At the r²SCAN+rVV10 level, the band of the bend of SiH bonded to three Si (4 modes per cell) beside the reacting site before the step SiHCl3(g) → SiHCl2* + Cl* (at two bonded surface atoms (bare Ge and bare Ge)) on otherwise hydrogen-terminated Si(110) surface (1.3 nm² supercell) (remark: not checked against measurements) shows a surface-normal component of the infrared intensity per cell of 2.6 km/mol.